Calculated properties

gas-phase reaction Ag(Me-amd) + H2O → Ag(OH) + HMe-amd, Me-amd: N,N'-dimethylacetamidinato / r2SCAN-D4//PBE0-D3(BJ) (remark: not checked against measurements; the saddle lies below the separated products; the reactants first form a complex; the barrier from the reactants' complex may be much higher) / single-step enthalpy barrier at 298 K from separated reactants: -75.5 kJ mol⁻¹
clean Mo(110), MoO2Cl2 adsorbed on a full inhibitor layer of acetic acid (bound by AcOH → C2H3O* + O* + ½ H2; 3.9 per nm²), less one molecule per cell,, cell footprint 1.54 nm² / transition-state theory on r2SCAN+rVV10 (remark: not checked against measurements; with estimated vibrations) / kB T² d ln k_des/dT for molecular desorption at 400 °C: 2.55 eV / log10 of the prefactor of molecular desorption in s⁻¹ at 400 °C: 18.2 / 250 °C rate constant for desorption as the intact molecule, as log10(k/s⁻¹): -6.5 / 400 °C rate constant for desorption as the intact molecule, as log10(k/s⁻¹): -1.0 / 550 °C rate constant for desorption as the intact molecule, as log10(k/s⁻¹): 2.5
PtAl [P213] / r2SCAN + defect scattering theory (remark: not checked against measurements; only the initial slope, as a whole at.% may add far less; may not be converged with the cell's size; spin-orbit coupling would change it) / ρ0 per at.% excess Pt (dilute limit, Pt_Al antisites): 59.5 μΩ-cm
orthorhombic-phase Hf0.5Zr0.5O2 layer contacted on both sides by tungsten (001), W atom (bonded to 9 W at 2.58 to 3.44 Å and 1 Zr at 3.10 Å; in the electrode's outer plane that the polarization points away from) in a stack / r2SCAN ΔSCF (remark: atoms' shifts narrowly missed their lab check; one small model of the interface) / binding energy of the tungsten 4f7/2 core level from the Fermi energy, calibrated using one experimental line: 30.67 eV / W 4f BE shift vs. the electrode-interior average: -0.29 eV
one Mo atom filling a monovacancy 2.3 Å beneath the Pd(111) surface / rev-vdW-DF2 / height of Mo relative to the top atomic plane of the clean surface: -2.22 Å / off-centre displacement of the molybdenum atom: 0.04 Å / r(Mo–nearest Pd): 2.70 Å / q_Bader(Mo): 1.11 e / maximum displacement of the host atoms: 0.05 Å
gas-phase dissociative electron attachment e⁻ + Ga(CH2Ph)Cl2 → Ga(CH2Ph)Cl⁻ + Cl / ωB97M-V//ωB97X-D3(BJ) (remark: not checked against measurements) / thermochemical onset at 0 K: 2.03 eV
diamond cubic Si, C_i-Au_Si, 0 charge state, S = 3/2, symmetry close to Cs / PBEsol on HSE06 geometries (remark: such values missed their lab check; a state with opposed spins is lower; the ground state is unsure; not a gapped ground state in this method; not corrected for spin contamination; values under 150 MHz may be the supercell's) / electron spin dipole-dipole part of the fine-structure parameter D: 196 MHz / magnitude of the zero-field splitting parameter E (spin-spin contribution only): 54 MHz
gas-phase reaction Hacac → CH3CCC(CH3)O + H2O, Hacac: acetylacetone (enol) / PBE0-D3(BJ) (remark: not checked against measurements) / 298 K enthalpy of reaction: 204.8 kJ mol⁻¹ / ΔS at 298 K and 1 bar: 177 J/(mol K)
AlN [P6_3mc, hexagonal], knocked-on nitrogen atom, hexagonal wurtzite lattice, struck atom bound to 4 aluminum atoms, cell of 192 atoms at 0 K, knocked towards one of them at roughly 3° to the bond line, 3° from heading straight for a bonded atom and 71° from the hexagonal axis, initial line of flight missing the aluminum atom 1.9 Å ahead by 0.1 Å, a single recoil of 39.1 eV / r2SCAN molecular dynamics / final N_vac(Al): 1 / final N_vac(N): 0.00 / final count of defect atoms (interstitials + shifted atoms + antisites): 2 / number of replacement atoms (excluding antisites): 0.00 / final PKA distance d_final from its starting site: 0.2 Å
cleavage of the Zr–O bond by aqueous HF2⁻ in the ZrF3-OZr(OH)3 cluster model of ZrO2, with 3 extra explicit water molecules and 1 M etchant, route where the new group first attaches to the metal / r2SCAN-D4/SMD//B3LYP-D4 (remark: this method missed its lab check; includes the metal's uptake of water; the metal may hold too few waters; forms with a further bridge, which can be much lower, were left out) / Gibbs energy change ΔG for forming the prereaction complex from the separated reactants at 25 °C: -86.5 kJ mol⁻¹ / Gibbs free energy of the first transition state (Zr-F bond formation and H transfer) relative to the separated reactants at 25 °C: -68.1 kJ mol⁻¹ / ΔG for forming the first intermediate, with the bond unbroken and a new non-water ligand on the metal, from the separate reactants at 25 °C: -135.6 kJ mol⁻¹ / Gibbs free energy of TS2 (Zr–F bond formation with H transfer) relative to the separated reactants at 25 °C: -95.2 kJ mol⁻¹ / ΔG of the second intermediate vs. separated reactants (bond intact, new ligand other than H2O on the metal, 25 °C): -161.0 kJ mol⁻¹ / relative free energy of TS3 (2 H transfers, 25 °C, isolated reactants = 0): -136.3 kJ mol⁻¹
monoclinic β-Ga2O3 (C2/m) with 2.78% of the O atoms replaced by F (1.6×10²¹ cm⁻³), periodic neutral impurity centers of Cs symmetry, first shell of 3 Ga with 1 in tetrahedral coordination, pristine r2SCAN lattice vectors, non-SOC calculation / HSE06 on r2SCAN geometries (remark: not checked against measurements; another form is close in energy, and other methods may prefer it) / free-electron-to-donor ratio n/ND: 1
O⁻ formation from gaseous SiO(OH) by electron-induced ion-pair dissociation, leaving Si(OH)⁺ / ωB97M-V//ωB97X-D3(BJ) (remark: not checked against measurements) / thermochemical onset at 0 K: 10.59 eV
O vacancy in a stack of monoclinic ZrO2(010) sandwiched between TiN(001) electrodes, N = 9.2×10¹³ cm⁻², 2.0 Å from the electrode's outermost plane at interface 2, site with 1 Ti and 2 Zr bonds / DFT (r2SCAN) (remark: one site in one model; includes a wider rearrangement of the stack; not checked against measurements) / formation energy with the electron reservoir at the electrode Fermi level and O2 molecules as the atomic reservoir: 5.46 eV / scavenging energy to move this site's O into the electrode (negative if favourable) (on an inner site of the electrode's N in its middle plane, which is pushed towards the interface or into it): 6.95 eV / energy change on transferring O from this site to a pre-existing N vacancy in the gate metal (negative if favorable): 0.89 eV / segregation energy of this site's O to the nearer interface (negative = segregation favored): -0.17 eV
SiH3OC(CH3)(CHC(CH3)(O)) adsorbate on Ir(211) / RPBE//rev-vdW-DF2 (remark: the same calculation in rev-vdW-DF2 missed its lab check on binding energies; a lower, chelated state may have been missed; some starts fell apart, so it may be short-lived) / ΔG_ads (harmonic approximation, 200 °C, 10 Pa): 0.44 eV / ΔG_ads (harmonic approximation, 300 °C, 10 Pa): 0.75 eV / ΔG_ads (harmonic approximation, 400 °C, 10 Pa): 1.05 eV
wet-etch step in which aqueous OH⁻ cleaves the Ge-H bond of the Ge cluster model GeH(GeH3)2-H, adduct-free direct pathway, 1 M etchant, 6 added explicit waters / ωB97M-V/SMD//B3LYP-D4 (remark: this method missed its lab check) / Gibbs energy change ΔG for forming the prereaction complex from the separated reactants at 25 °C: 29.0 kJ mol⁻¹ / ΔG(INT) relative to isolated reactants (bond cleaved, new group on central atom, T = 25 °C): 113.0 kJ mol⁻¹ / ΔG‡(TS2, H transfer) measured from the separated reactants at 25 °C: 117.0 kJ mol⁻¹ / relative Gibbs energy of the post-reaction complex (25 °C, separated reactants as zero): 24.4 kJ mol⁻¹
Si2N2O [Cmc2_1, orthorhombic], V_O-C_N, charge +2, spin 1/2, about C1 symmetry, nucleus: Si with 1 O at 1.62 Å, 2 N at 1.72 Å and 1 C at 1.81 Å, 1.81 Å from the atom with the most spin / hybrid DFT (HSE06) / local spin population from Voronoi analysis: 0.014 electrons / s-orbital spin population in the atom's PAW sphere: -0.004 electrons / p-orbital spin population in the atom's PAW sphere: -0.006 electrons / integrated d spin density inside the atomic PAW sphere: 0.008 electrons